| Compound | Symmetry | Method | Calculated band gap Eg [eV] |
|---|---|---|---|
| SrAgF5 | C2/c | HSE06 | 2.0 |
| RbNa2CeCl6 | #146 | r²SCAN+U | 2.2 |
| Ca6Sn2ON | #225 | r2SCAN | 0.0 |
| (C6H8N2)(C6I2F4) | #2 | HSE06 | 3.9 |